First-principles data

Compound	Space group	System	experiment	Functional	Remark	Result
trigonal Si₂Te₃	P-31m, #162	2D slab, 1 ML	-	rVV10	-	cleavage energy 0.4 J/m2
NiTa2Se6	-	Bi substituting for Se (site 2 of 3) in a sheet, 1 in 18	-	MS0	doubtful	work function 5.0 eV
Hf2IrPd	-	(001) film, about 9 Å thick (on the ordered crystal's own axes), with Co for the outermost Ir	-	HSE	-	theoretical band gap 0.0 eV
Heusler AlCo₂Ti	-	mercury substitutional on aluminum, sublattice concentration 1/8	-	r²SCAN	-	lattice constant a 5.827 Å; mean distance from the doped site to its 8 nearest neighbours 2.619 Å; change in volume per atom 1.447 %
KNa2VO4	-	(100) film, about 14 Å thick (on the ordered crystal's own axes), with Se for the outermost O	-	HSE12	-	theoretical smallest direct gap 2.981 eV
Rh2NiIn3	P-3m1	-	-	PET-OMat-S (machine-learned potential)	-	formation energy -0.3 eV/atom
ringwoodite (Mg₂O₄Si)	-	cadmium substitutional on silicon, dopant: Cd, 25%	-	DD-r2SCANH	-	net spin moment of the cell 2 μB; largest spin moment on one atom 0.431 μB
orthorhombic AuGaZr	Pnma, #62	(110) face, 6.9 Å slab	-	r²SCAN	-	density of states within about 0.2 eV of the Fermi level 0.567 states/eV per atom
scheelite LuO₄V	-	germanium substitutional on oxygen, sublattice concentration 1/16	undoped LuO4V (I41/amd): band gap = 3.8 eV (single crystal)	B1WC	doubtful	theoretical widest gap near the Fermi level 1.608 eV
Cs2MoOF5	I4mm	-	-	r²SCAN	-	largest spin moment on one atom 0.897 μB
Ca₃Se₄Sn	-	thin (110)-oriented layer, thickness ≈ 12 Å, indexed as {100} in the underlying cubic cell	-	HISS	-	theoretical band gap 1.9 eV
BMo	-	thin (100)-oriented layer, with a thickness of about 8 Å	-	optB86b-vdW	-	work function 4.6 eV
W	-	cadmium on a lattice site, sublattice concentration 1/32	-	optB88-vdW	-	density of states within about 0.4 eV of the Fermi level 0.477 states/eV per atom
tetragonal FeLaP₂Ru	I-4m2, #119	zirconium substitutional on lanthanum, sublattice concentration 1/5	-	GGA-PBEsol	-	density of states within about 0.4 eV of the Fermi level 0.546 states/eV per atom
Pd2ZnIn2	P4/mbm	(100) surface, 6.9 Å film	-	optPBE-vdW	doubtful: it includes the strain energy of another functional's geometry	surface energy 1.2 J/m2
tetragonal AlLaMgPd₂	P4/nmm, #129	(100) face, 8.5 Å slab	-	HSE	doubtful: it includes the strain energy of another functional's geometry	surface energy 1.0 J/m2
tetragonal CrNTi	P4/nmm, #129	(100) face, 7.3 Å slab	-	LDA	doubtful: it includes the strain energy of another functional's geometry	surface energy 3.6 J/m2
hexagonal Hg₃Y	P6₃/mmc, #194	(10-10) face, 11.3 Å slab	-	r²SCAN	-	mean distance to the nearest neighbour 3.032 Å; distance between the film's outermost nuclei 9.521 Å; shortest distance between two atoms 3.014 Å
monoclinic Fe₂O₇P₂	C2/m, #12	-	-	SCAN0	doubtful	theoretical widest gap near the Fermi level 5.252 eV
VPd3	Pm-3m	Be substituting for Pd, 1 in 24	-	r²SCAN	-	lattice constant a 3.869 Å; mean distance from the doped site to its 12 nearest neighbours 2.687 Å; change in volume per atom -0.990 %
orthorhombic Cs₂GaLi₃O₄	Ibam, #72	nitrogen substitutional on oxygen, sublattice concentration 1/16	-	r2SCAN+D3(BJ)	-	theoretical gap between filled and empty levels 1.366 eV
trigonal CHfNZr	P3m1, #156	neutral hafnium-on-zirconium antisite defect (site 2 of 3), 36-atom supercell	-	r2SCAN+SOC	-	density of states within about 0.4 eV of the Fermi level 0.216 states/eV per atom
In4P2AsSb	I-4	C substituting for As, 1 in 5	-	r²SCAN	-	theoretical widest gap near the Fermi level 0.409 eV; theoretical gap between filled and empty levels 0.000 eV
cubic Nb₃Rh	Fm-3m, #225	neutral niobium-on-rhodium antisite defect, 32-atom supercell	-	GGA-PBEsol	-	density of states within about 0.4 eV of the Fermi level 0.723 states/eV per atom